Calculated properties

planar-constrained hexagonal h-AlN with 16.7% of the cations replaced by Ga and 16.7% by Gd, no applied stress, one SQS realization with cell contents Al32Ga8Gd8N48; HSE06 on r²SCAN+rVV10 geometries (remark: not checked against measurements; 4f levels left out); VBM relative to wurtzite, aligned at the anions 0.85 eV; ΔEc relative to wurtzite (anion-aligned) -0.15 eV